Computed values

Crystal	Space group	System	Method	Remark	Result
In2LaRh	Cmcm	(001) face, t_film = 11.9 Å	r2SCAN+SOC	doubtful: it includes the strain energy of another functional's geometry	surface energy 1.2 J/m²
GeTe2	I-42d	(110) face, t_film = 8.3 Å	BEEF-vdW	-	electron affinity 4.3 eV
AlCo4NiPt4	Cmmm	-	PBEsol	-	net moment 0.8 μB per atom
Co2Y2Zn	Immm	-	r2SCAN	-	lattice constant a 4.101 Å; lattice constant b 5.404 Å; lattice constant c 8.152 Å